Calculated properties

Compound	Symmetry	Case	Functional	Potential energy offset for electrons across the fault, cation-face side minus anion-face side [eV]
GaAs	F-43m	coherent twin boundary on (111), a rotation twin	PBEsol on r2SCAN geometries	-0.002
zinc(II) sulfide	P63mc	T2 (I3) stacking fault on (0001)	HSE06 on r2SCAN geometries	-0.028
gallium antimonide	F-43m	coherent twin interface on the (111) plane, rotation twin, 3% compression along the plane normal, enthalpy at that constant normal stress	HSE06 on r2SCAN geometries	-0.007
cadmium selenide	P63mc	(0001) lamella of four cubic-stacked layers, upper and lower faces combined	HSE06 on r2SCAN geometries	-0.113
indium(III) nitride	P63mc	(0001) intrinsic stacking fault with ...ABABCACA... stacking, εxx = εyy = +2%, with x and y in the plane	HSE06 on r2SCAN geometries	-0.316
gallium(III) phosphide	F-43m	coherent twin interface on the (111) plane, rotational twin, εzz = +3% (z normal to the twin plane), with the work term at that fixed stress included	PBEsol on r2SCAN geometries	-0.005
boron phosphide	F-43m	(111) nanotwin three interplanar spacings thick, upper and lower faces combined	LDA on r2SCAN geometries	-0.098
silicon carbide	P63mc	3SSF(5,3) stacking fault on the (0001) basal plane, 4H, Zhdanov sequence along the outward normal of the Si face	LDA on r2SCAN geometries	-0.250
cadmium(II) sulfide	P63mc	(0001) intrinsic stacking fault with ...ABABCBCB... stacking, 3% tensile strain normal to the plane, including the work done against the constant normal stress	PBEsol on r2SCAN geometries	-0.026
ZnTe	F-43m	inclusion of four hexagonally stacked layers on (111), both faces together	LDA on r2SCAN geometries	-0.057
aluminum nitride	P63mc	(0001) intrinsic stacking fault with ...ABABCACA... stacking, εxx = εyy = +2%, with x and y in the plane	PBEsol on r2SCAN geometries	-0.685
cadmium telluride	F-43m	coherent twin interface on the (111) plane, ortho-twin, ε∥ = −2% (biaxial)	LDA on r2SCAN geometries	-0.004
gallium(III) nitride	P63mc	(0001) intrinsic stacking fault with ...ABABCACA... stacking, 3% out-of-plane compression, with work against the resulting constant stress counted in the energy	LDA on r2SCAN geometries	-0.261
aluminum antimonide	F-43m	(111) ESF	LDA on r2SCAN geometries	0.007
boron nitride	F-43m	(111) nanotwin three interplanar spacings thick, upper and lower faces combined	LDA on r2SCAN geometries	0.072
InP	F-43m	intrinsic stacking fault on (111)	LDA on r2SCAN geometries	0.017